Computed values

## bare rutile SnO2(110), ordered monolayer of the thiol C12H10S (R-SH → RS* + H*, R = biphenyl-4-yl, H* on a surface anion), 2.33 molecules per nm², 1 per cell
rev-vdW-DF2 results
remark: sensitive to the slab's thickness
average number of bonds between adsorbate and surface, N$_{b}$: 1 per molecule
S(molecule)–Sn(surface) bond length: 2.52 Å

## a-Si$_{3}$N$_{4}$ with 4.3 NH$_{2}$ sites/nm² and 4.3 NH sites/nm², band of the N-H stretch of NH bonded to two Si (one mode per cell) at the reacting site before the step N-H* + SiMe3(NMe2) → N-SiMe3* + HNMe2, cell area 1.2 nm²
rev-vdW-DF2 results
remark: one small patch, and a learned potential made the glass
average bond length for the stretching mode: 1.020 Å

## zincblende gallium arsenide (F$\bar{4}$3m, No. 216), Be–Sn complex (Be$_{\mathrm{Ga}}$–Sn$_{\mathrm{Ga}}$), lowest-energy configuration for each charge state
DD-r2SCAN results
defect relaxation volume for q = 0: -1.4 Å3
(dE_f/dε_∥)_min over orientations, (001) biaxial strain, tension positive, q = 0: 7 meV/%
upper bound over defect orientations of the formation energy change per unit tensile biaxial strain in the (001) plane, defect charge 0: 8 meV/%
strain derivative of the defect formation energy under uniaxial tension along [110], charge state 0: 4 meV/%

## reaction Al(CH3)3I* + Cu* → Al(CH3)2I* + Cu(CH3)* on Cu(111)
harmonic transition-state theory on RPBE//rev-vdW-DF2 results
remark: the path may rise further; only an estimate, as no saddle converged
log₁₀(k_−1/s⁻¹), reverse step, per site with θ = 1 for each reacting adsorbate, T = 300 °C: 2.2

## reaction Ti(CH3)2Cp2* → Ti(CH3)2(Cp)* + (Cp)* on Si-terminated TiSi(210) (axes b < c < a)
harmonic transition-state theory on RPBE//rev-vdW-DF2 results
remark: DFT didn't follow the whole path; the saddle is mainly another motion than the bond's breaking
log₁₀(k_−1/s⁻¹), reverse step, per site with θ = 1 for each reacting adsorbate, T = 300 °C: -3.0
log10 of the reactive uptake coefficient per gas-surface collision at T = 300 °C: -20.0

## Langmuir–Hinshelwood step TiCl* + H* → Ti* + HCl* on the Si/Ti-terminated (0001) face of Ti$_{5}$Si$_{3}$
optB88-vdW//rev-vdW-DF2 results
remark: this method puts whole depositions too far uphill; the program warned about an electronic state
surface reaction energy ΔE, each adsorbate in its own cell: 3.32 eV

## VN (P-6m2), interstitial Li
DFT (r2SCAN) results
remark: not checked against measurements
solution energy of Li relative to bulk Li: 3.31 eV

## amorphous In-Ga oxide (In:Ga = 1:2), Ga atom (bonded to 5 O at 1.90 to 2.00 Å), defect-free, quenched sample 3
LAK on r2SCAN geometries results
remark: such values missed their lab check; a learned potential made the glass
⁷¹Ga quadrupolar coupling constant C_Q: 13.6 MHz

## α-cristobalite SiO2(101) with 4.9 single silanols per nm², band of the Hf-N stretch of N bonded to two C, Hf and Zn (mixed with the skeletal bend at N bonded to two C, Hf and Zn; skeletal bend at Zn bonded to N and three O; one mode per cell) at the reacting site after the step Zn-O-H* + Hf(NMe2)4 → Zn-O-Hf(NMe2)3* + HNMe2 (earlier: ZnMe2 binds at O-H and loses Me as CH4, then H2O replaces the grafted group's Me with OH, releasing CH4), 1.6 nm² cell
DFT-PBEsol results
remark: such values missed their lab check in r2SCAN+rVV10; the product may have lower forms
vibrational frequency in the harmonic approximation: 478 cm^-1

## non-crystalline TeO$_{2}$, reaction Te-O + H2O → Te-OH + H-O of one molecule with one Te-O bond, lowest value found among bonds of this type
r2SCAN on r2SCAN+rVV10 geometries results
remark: the same calculation in r2SCAN+rVV10 missed its lab check on reaction energies; a learned potential made the glass; the attacked bond doesn't fully break
reaction energy relative to the gas-phase molecule and the pristine glass (negative = exothermic): -0.44 eV

## polar orthorhombic (Pca21) HfO2 with N on 1.56% of the anion sites and H on 1.56% of the anion sites, stress-free, Hf32O62NH cell, uniform polarization reversal with oxygen crossing the cation planes, through Pbcm
DFT (LDA) results
remark: not checked against measurements
transition-state energy for polarization switching, relative to the initial polar state: 156.3 meV per formula unit
total energy change on polarization reversal with the dopant configuration frozen: 5.2 meV per formula unit
spontaneous polarisation along c, taken as half the switched charge: 67.0 μC/cm²

## HfO2 (Pca21), Zr on Hf's site next to Zr on Hf's site, charge -1, spin 1/2, about C1 symmetry, nucleus: Zr with 7 O at 2.08 to 2.27 Å, part of the defect and with the most spin
DD-PBE0 on HSE06 geometries results
remark: hardly checked against measurements for such a metal; the electron may be partly the host's own; the orbital term is left out, and may be large; the isotropic part lacks core polarization
axial hyperfine parameter b of ⁹¹Zr (defined by A∥ = a + 2b): -12.5 MHz

## an As dangling bond (backed by two Ga and one Al) near the interface of Al2O3 on As-terminated GaAs(001), 1.0 Å into the GaAs from interface 2, the lower As-terminated (001) face of GaAs against Al2O3, total charge 0, reaction: As• + NH3 → As-NH2 + H
LC-ωPBE results
remark: one path at one site in one model; the released atom ends up bonded, not free; not checked against measurements
activation energy of the forward reaction: 1.29 eV
backward barrier: 1.61 eV
reaction energy, ΔE: -0.32 eV

## free-standing Hf$_{0.5}$Zr$_{0.5}$O$_{2}$ slab (parent phase: polar orthorhombic Pca21, orientation: (111), cation layers: 6), polar axis c, Hf and Zr in alternate planes, with 1 × (OH⁻ added on the positive face and H⁺ added on the negative face), doped with 1 Ge for Hf per 45 Å² cell, dopants in the outermost cation layer at the polarization's negative face
r2SCAN on r2SCAN+rVV10 geometries results
remark: not checked against measurements; includes a lasting rearrangement of the host; sensitive to the arrangement of H
Δ[E$_{vac}$(+P face) − E$_{vac}$(−P face)] on doping: -0.05 eV

## polar Pca2₁ HfO$_{2}$ containing Gd on 6.25% of cation sites together with compensating O-site vacancies on 1.56% of O sites, biaxially strained (-2%) (001) film, single Hf$_{30}$Gd$_{2}$O$_{63}$ SQS, coherent polarization reversal by exchange of the polar and nonpolar spacer layers
HSE06 on r2SCAN+rVV10 geometries results
remark: 4f levels left out
calculated electronic band gap (at the transition state): 5.28 eV

## the reaction cyclo[CH(SiI2)CHCHCHCH]* → (Cp)* + SiI2* on Co/Si-terminated CoSi2(110)
r2SCAN+rVV10//rev-vdW-DF2 results
remark: the same calculation in rev-vdW-DF2 missed its lab check; further bonds break past the saddle
activation energy from the adsorbed reactant: 0.76 eV